Computed values

* AuGaSeTe in P-6m2: r2SCAN+D3(BJ) density of states N(E) averaged over approximately E$_F$ ± 0.2 eV 0.324 states/eV per atom